Computed values

Formula  Space group  Theory  Result
CsKSnSeS$_{2}$  No. 12  r2SCAN+rVV10  conduction-band effective mass along b 0.54 m_0; effective mass m$_{n}$* for electrons 14° away from the c axis 0.59 m_0; m$_{e}$* at 14° from the (100) plane normal 0.97 m_0
Mg$_{2}$CrWO$_{6}$  No. 14  r2SCAN+U  effective mass m$_{n}$* for electrons 11° away from the c axis 0.77 m_0; conduction-band effective mass along b 1.1 m_0; m$_{e}$* at 11° from the (100) plane normal 2.1 m_0
Cs$_{3}$Rb$_{2}$OsO$_{6}$  No. 12  DFT (r2SCAN)  m$_{e}$* at 2° from [101] 1.3 m_0; conduction-band effective mass along b 5.9 m_0; [10−1]-direction electron mass 7.3 m_0
Cs3LiNp3S8  R-3m  r2SCAN+rVV10  effective mass of electrons in the (001) plane 31 m_0
RbLiOs2O8  C2/m  DFT (r2SCAN)  m$_{e}$* (20° from [100]) 3.5 m_0; conduction-band effective mass at 20° from the normal to the (001) plane 6.7 m_0; conduction-band effective mass along b 7.6 m_0
KBeP  No. 12  DFT (r2SCAN)  conduction-band effective mass along b 0.45 m_0; m$_{e}$* at 16° from [101] 1.5 m_0; m$_{e}$* at 24° from [10−1] 5.1 m_0
KTlAl$_{2}$Cl$_{8}$  No. 148  r2SCAN+rVV10  effective mass of electrons in the (001) plane 2.2 m_0; m$_{e}$*[001] 12 m_0
K$_{2}$Pd(NO$_{3}$)$_{4}$  No. 14  DFT (r2SCAN)  effective electron mass along a* 23 m_0; m$_{e}$*[001] 37 m_0
In$_{3}$VF$_{6}$  No. 58  r2SCAN+U  m$_{e}$*[001] 8.8 m_0
TlNiCo$_{3}$O$_{8}$  No. 12  r2SCAN+U  conduction-band effective mass along b 0.63 m_0; m$_{e}$* (3° from [100]) 0.74 m_0; conduction-band effective mass at 3° from the normal to the (001) plane 7.0 m_0
Cs$_{3}$Zn$_{2}$PaO$_{6}$  No. 164  DFT (r2SCAN)  effective mass of electrons in the (001) plane 0.95 m_0; m$_{e}$*[001] 7.0 m_0
CmSb$_{3}$O$_{9}$  No. 63  DFT (r2SCAN)  a-axis electron effective mass 0.34 m_0; m$_{e}$*[001] 0.35 m_0; conduction-band effective mass along b 0.35 m_0
Tl$_{4}$HgCl$_{4}$  No. 87  r2SCAN+rVV10  effective mass of electrons in the (001) plane 1.3 m_0; m$_{e}$*[001] 0.47 m_0
Ag$_{3}$InGa$_{2}$Se$_{6}$  No. 82  r2SCAN+rVV10  effective mass of electrons in the (001) plane 0.10 m_0; m$_{e}$*[001] 0.091 m_0
GdRhBr$_{6}$  No. 5  r2SCAN+rVV10  m$_{e}$* at 7° from [101] 0.90 m_0; conduction-band effective mass along b 3.7 m_0; m$_{e}$* at 7° from [10−1] 14 m_0
NaPb$_{2}$AcS$_{4}$  No. 139  r2SCAN+rVV10  effective mass of electrons in the (001) plane 0.14 m_0; m$_{e}$*[001] 0.85 m_0